First-principles data

Calculations on gaseous Cu(NH3) (name: amminecopper) with ωB97M-V//ωB97X-D3(BJ) yield a change in anion energy upon optimization from the neutral structure to loosely bound fragments of -0.57 eV.